Crystal	Space group	Case	Theory	Result
HfZrO4 (HZO)	P-1	zinc at an interstitial site (Zn_i), atomically ordered alloy	HSE06	distance from the Zn atom to its nearest neighbour, O (charge +2) 1.92 Å; distance from the Zn atom to its nearest neighbour, O (charge 0) 1.91 Å
tetragonal lead titanate	P4mm	zinc at an interstitial site (Zn_i)	DD-RSH-CAM	distance from the Zn atom to its nearest neighbour, O (charge +2) 1.97 Å; distance from the Zn atom to its nearest neighbour, O (charge +1) 1.97 Å